DFT results

Task: estimate the r2SCAN+rVV10 result for SnS2O6F2 (P21/c).
Answer: stiffness coefficient c44 13.2 GPa, stiffness coefficient c55 11.9 GPa, stiffness coefficient c66 12.8 GPa, stiffness coefficient c15 -2.1 GPa, stiffness coefficient c25 3.1 GPa and stiffness coefficient c35 -12.5 GPa

Task: estimate the DFT-r2SCAN result for orthorhombic Fe₃Al₂Si₄ (Cmcm).
Answer: stiffness coefficient c11 403 GPa, stiffness coefficient c12 126 GPa, stiffness coefficient c13 98.6 GPa, stiffness coefficient c22 363 GPa, stiffness coefficient c23 68.5 GPa and stiffness coefficient c33 376 GPa

Task: estimate the r2SCAN+U result for trigonal K₂Fe₂O(BO₃)₂ (P321).
Answer: stiffness coefficient c11 98.4 GPa, stiffness coefficient c12 41.9 GPa, stiffness coefficient c13 30.4 GPa, stiffness coefficient c33 54.2 GPa, stiffness coefficient c44 11.4 GPa and stiffness coefficient c14 -2.5 GPa

Q: What does DFT-r2SCAN give for orthorhombic SrNi₂In (Pmma)?
A: The stiffness coefficient c11 is 109 GPa, the stiffness coefficient c12 is 58.6 GPa, the stiffness coefficient c13 is 20.7 GPa, the stiffness coefficient c22 is 125 GPa, the stiffness coefficient c23 is 31.3 GPa and the stiffness coefficient c33 is 84.4 GPa.

Task: estimate the DFT-r2SCAN result for monoclinic Sr₂LaBiO₆ (C2/m).
Answer: stiffness coefficient c11 193 GPa, stiffness coefficient c12 57.8 GPa, stiffness coefficient c13 94.8 GPa, stiffness coefficient c22 182 GPa, stiffness coefficient c23 95.8 GPa and stiffness coefficient c33 196 GPa

Task: estimate the DFT-r2SCAN result for monoclinic Mg₄Au₂Ga₅ (P2/m).
Answer: stiffness coefficient c46 0.4 GPa

Task: estimate the r2SCAN+U result for α-PbCl2-type MnF₂.
Answer: stiffness coefficient c11 177 GPa, stiffness coefficient c12 78.7 GPa, stiffness coefficient c13 81.1 GPa, stiffness coefficient c22 121 GPa, stiffness coefficient c23 44.0 GPa and stiffness coefficient c33 108 GPa

Task: estimate the r2SCAN+U result for triclinic MgV₄O₁₀·4H₂O (P-1).
Answer: stiffness coefficient c44 16.1 GPa, stiffness coefficient c55 16.5 GPa, stiffness coefficient c66 31.0 GPa, stiffness coefficient c14 5.3 GPa, stiffness coefficient c15 1.9 GPa and stiffness coefficient c16 -1.3 GPa

Q: What does DFT-r2SCAN give for orthorhombic TaVCr (Imma)?
A: The stiffness coefficient c11 is 392 GPa, the stiffness coefficient c12 is 160 GPa, the stiffness coefficient c13 is 169 GPa, the stiffness coefficient c22 is 352 GPa, the stiffness coefficient c23 is 178 GPa and the stiffness coefficient c33 is 361 GPa.

Q: What does DFT-r2SCAN give for Sc2SiO4(CO3) (P-1)?
A: The stiffness coefficient c44 is 65.4 GPa, the stiffness coefficient c55 is 66.4 GPa, the stiffness coefficient c66 is 77.3 GPa, the stiffness coefficient c14 is 0.0 GPa, the stiffness coefficient c15 is -1.9 GPa and the stiffness coefficient c16 is 1.7 GPa.

Q: What does DFT-r2SCAN give for monoclinic NaAgS₂O₃·H₂O (Pc)?
A: The stiffness coefficient c46 is -0.2 GPa.

Task: estimate the DFT-r2SCAN result for tetragonal Ba₂SeO₅ (I4mm) (remark: elastically unstable).
Answer: stiffness coefficient c11 99.2 GPa, stiffness coefficient c12 39.9 GPa, stiffness coefficient c13 35.1 GPa, stiffness coefficient c33 88.2 GPa, stiffness coefficient c44 24.6 GPa and stiffness coefficient c66 -7.9 GPa

Task: estimate the DFT-r2SCAN result for orthorhombic ordered Ta₀.₅Nb₀.₅ (Cmmm).
Answer: stiffness coefficient c11 265 GPa, stiffness coefficient c12 151 GPa, stiffness coefficient c13 153 GPa, stiffness coefficient c22 254 GPa, stiffness coefficient c23 161 GPa and stiffness coefficient c33 252 GPa

Q: What does r2SCAN+U give for monoclinic MgMnAu₂O₆ (C2/c)?
A: The stiffness coefficient c11 is 275 GPa, the stiffness coefficient c12 is 73.4 GPa, the stiffness coefficient c13 is 111 GPa, the stiffness coefficient c22 is 87.9 GPa, the stiffness coefficient c23 is 54.4 GPa and the stiffness coefficient c33 is 226 GPa.

Task: estimate the DFT-r2SCAN result for monoclinic La₄Mg₃Ni₂ (P2/m).
Answer: stiffness coefficient c44 28.0 GPa, stiffness coefficient c55 13.3 GPa, stiffness coefficient c66 20.7 GPa, stiffness coefficient c15 8.3 GPa, stiffness coefficient c25 -0.5 GPa and stiffness coefficient c35 2.4 GPa

Q: What does DFT-r2SCAN give for Zr4N3 (C2/m)?
A: The stiffness coefficient c11 is 349 GPa, the stiffness coefficient c12 is 130 GPa, the stiffness coefficient c13 is 146 GPa, the stiffness coefficient c22 is 366 GPa, the stiffness coefficient c23 is 128 GPa and the stiffness coefficient c33 is 366 GPa.

Task: estimate the r2SCAN+rVV10 result for triclinic C₁₈H₁₈N₄O₈S₂Zn (P-1).
Answer: stiffness coefficient c24 1.3 GPa, stiffness coefficient c25 0.5 GPa, stiffness coefficient c26 -0.7 GPa, stiffness coefficient c34 6.8 GPa, stiffness coefficient c35 1.8 GPa and stiffness coefficient c36 1.3 GPa

Task: estimate the DFT-r2SCAN result for Zn3Sn (P-1).
Answer: stiffness coefficient c44 26.6 GPa, stiffness coefficient c55 26.2 GPa, stiffness coefficient c66 37.7 GPa, stiffness coefficient c14 -5.3 GPa, stiffness coefficient c15 -9.2 GPa and stiffness coefficient c16 3.4 GPa

Task: estimate the DFT-r2SCAN result for orthorhombic Ba₃Pd₄Si₄ (Immm).
Answer: stiffness coefficient c11 115 GPa, stiffness coefficient c12 50.6 GPa, stiffness coefficient c13 58.9 GPa, stiffness coefficient c22 105 GPa, stiffness coefficient c23 57.8 GPa and stiffness coefficient c33 119 GPa

Task: estimate the DFT-r2SCAN result for tetragonal La₃Ag (P4/mmm).
Answer: stiffness coefficient c11 49.8 GPa, stiffness coefficient c12 17.3 GPa, stiffness coefficient c13 24.4 GPa, stiffness coefficient c33 33.1 GPa, stiffness coefficient c44 22.8 GPa and stiffness coefficient c66 13.6 GPa

Task: estimate the DFT-r2SCAN result for rhombohedral HfNb₃Co₈ (R3m).
Answer: stiffness coefficient c11 344 GPa, stiffness coefficient c12 143 GPa, stiffness coefficient c13 124 GPa, stiffness coefficient c33 343 GPa, stiffness coefficient c44 74.5 GPa and stiffness coefficient c14 -25.7 GPa

Task: estimate the DFT-r2SCAN result for monoclinic InB₅O₈(OH)₂ (C2).
Answer: stiffness coefficient c44 98.2 GPa, stiffness coefficient c55 108 GPa, stiffness coefficient c66 105 GPa, stiffness coefficient c15 -7.6 GPa, stiffness coefficient c25 -19.0 GPa and stiffness coefficient c35 -8.3 GPa

Q: What does DFT-r2SCAN give for triclinic Y₃AuO₆ (P-1)?
A: The stiffness coefficient c24 is -10.8 GPa, the stiffness coefficient c25 is -12.8 GPa, the stiffness coefficient c26 is 14.3 GPa, the stiffness coefficient c34 is -4.2 GPa, the stiffness coefficient c35 is -28.4 GPa and the stiffness coefficient c36 is -2.2 GPa.

Q: What does DFT-r2SCAN give for hexagonal Hf₆CuAs₂ (P-62m)?
A: The stiffness coefficient c11 is 246 GPa, the stiffness coefficient c12 is 87.7 GPa, the stiffness coefficient c13 is 104 GPa, the stiffness coefficient c33 is 193 GPa and the stiffness coefficient c44 is 97.3 GPa.